DFT results

Task: estimate the r²SCAN+D3(BJ) result for tetragonal ordered In0.125Ga0.875 [I4/mmm].
Answer: DOS near EF (about ±0.4 eV) 0.373 states/eV per atom

Task: estimate the hybrid DFT (HSE06) result for S substituting for B (9-fold site) in Fe3B4 [Immm] (1 in 20).
Answer: DOS near EF (about ±0.4 eV) 0.226 states/eV per atom, spin polarisation in the vicinity of the Fermi level -40.89 %, net μ_spin per cell 46.01 Bohr magnetons and maximum site-projected spin moment 3.354 Bohr magnetons

Q: What does AM05 give for the neutral Co self-interstitial in tetragonal FeCoNi4S8 [I-4m2] (28-atom simulation cell)?
A: The DOS near EF (about ±0.4 eV) is 0.553 states/eV per atom.

Q: What does DFT-PBEsol give for Hf-site Mo in cubic HfPdCuGa [F-43m] (1 of 8 replaced)?
A: The DOS near EF (about ±0.4 eV) is 0.333 states/eV per atom.

Task: estimate the DFT (r2SCAN) result for S-site N (next to 1 Ga and 3 Rh) in orthorhombic Rh5GaS8 [F222] (1 of 16 replaced).
Answer: DOS near EF (about ±0.4 eV) 0.390 states/eV per atom

Q: What does DFT (r2SCAN) give for Nb substituting for Hf in HfZrV4 [F-43m] (1 in 4)?
A: The DOS near EF (about ±0.4 eV) is 1.708 states/eV per atom.

Q: What does DFT-PBEsol give for Co-site Bi in hexagonal RbCoCl3 [P63/mmc] (1 of 6 replaced)?
A: The DOS near EF (about ±0.4 eV) is 0.523 states/eV per atom, the spin polarisation in the vicinity of the Fermi level is -90.01 %, the net μ_spin per cell is 14 Bohr magnetons and the maximum site-projected spin moment is 2.421 Bohr magnetons.

Task: estimate the r²SCAN+rVV10+SOC result for Mo-site Sb in trigonal TaWMoN3 [P3] (1 of 6 replaced).
Answer: DOS near EF (about ±0.4 eV) 0.520 states/eV per atom

Task: estimate the DFT-PBEsol result for neutral C at an interstitial site in cubic Nb3Ru [Fm-3m] (32-atom simulation cell).
Answer: DOS near EF (about ±0.4 eV) 0.603 states/eV per atom

Task: estimate the TM result for trigonal Co2Ga3 [P-3m1].
Answer: DOS near EF (about ±0.4 eV) 0.779 states/eV per atom

Task: estimate the TM result for L12 MnPt3 [Pm-3m].
Answer: DOS near EF (about ±0.4 eV) 0.802 states/eV per atom and maximum site-projected spin moment 3.815 Bohr magnetons
Measurements on it find an ordered moment of 3.64 μB (Cu3Au type, for Mn).

Task: estimate the OFR2 result for Sb-site Bi in monoclinic Mg2RhNiSb2 [C2/c] (1 of 8 replaced).
Answer: DOS near EF (about ±0.4 eV) 0.577 states/eV per atom

Q: What does r²SCAN-L give for rhombohedral LaRh6Se8 [R-3]?
A: The DOS near EF (about ±0.4 eV) is 0.464 states/eV per atom.

Task: estimate the r²SCAN+rVV10 result for D019 WIr3 [P63/mmc].
Answer: DOS near EF (about ±0.4 eV) 0.528 states/eV per atom

Task: estimate the HSE06+D3(BJ) result for monoclinic Ti2AsPSe8 [C2/m].
Answer: DOS near EF (about ±0.4 eV) 0.272 states/eV per atom

Task: estimate the DFT-PBEsol result for Ge-site Ti in cubic Fe3Ge [Pm-3m] (1 of 8 replaced) (remark: doubtful).
Answer: DOS near EF (about ±0.4 eV) 0.882 states/eV per atom, spin polarisation in the vicinity of the Fermi level -46.81 %, net μ_spin per cell 49.32 Bohr magnetons and maximum site-projected spin moment 2.170 Bohr magnetons

Task: estimate the hybrid DFT (HSE06) result for a neutral Sr monovacancy (next to 12 Pt and 4 Sr) in monoclinic Sr3Pt8Zn [Cm] (36-atom simulation cell).
Answer: DOS near EF (about ±0.4 eV) 0.391 states/eV per atom

Task: estimate the hybrid DFT (HSE06) result for Al-site Sn (next to 8 Al and 4 Ta) in tetragonal Ta4Al5 [I4/mmm] (1 of 15 replaced).
Answer: DOS near EF (about ±0.4 eV) 0.337 states/eV per atom

Q: What does PBEsol+SOC give for monoclinic Sc2FeZnC [C2/m]?
A: The DOS near EF (about ±0.4 eV) is 0.415 states/eV per atom.

Task: estimate the DFT (r2SCAN) result for neutral C at an interstitial site in tetragonal V4MoAl [P4/mmm] (24-atom simulation cell) (remark: doubtful: the average over energy may be far from the value at the Fermi level itself, and can even change the other way).
Answer: DOS near EF (about ±0.4 eV) 0.852 states/eV per atom

Task: estimate the DFT (r2SCAN) result for tetragonal Ba2Au5SbAs2 [P-4m2] (remark: doubtful).
Answer: DOS near EF (about ±0.4 eV) 0.285 states/eV per atom

Q: What does DFT (LDA) give for tetragonal Ti4IrAg [P4/mmm]?
A: The DOS near EF (about ±0.4 eV) is 0.633 states/eV per atom.

Task: estimate the DFT (r2SCAN) result for a neutral N interstitial in Sc4As2SeS [P2/m] (32-atom cell).
Answer: DOS near EF (about ±0.4 eV) 0.368 states/eV per atom

Task: estimate the HSE03 result for Mg-site In in tetragonal Ba2SrMg [P4/mmm] (1 of 8 replaced).
Answer: DOS near EF (about ±0.4 eV) 1.085 states/eV per atom